C adatom defect in free-standing monolayer MoS₂ (2H phase); DFT-HSE06 (remark: the same atoms are lower as another defect; such sites, shapes and spins missed their lab check); height of the C atom above the sheet's outer atomic plane (charge +1): 0.09 Å; Bader charge of the C atom (charge +1): -0.60 e; net spin moment (charge 0): 2 μB; distance from the C atom to its nearest neighbour, S (charge 0): 1.79 Å; Bader charge of the C atom (charge 0): -0.59 e; net spin moment (charge -1): 1 μB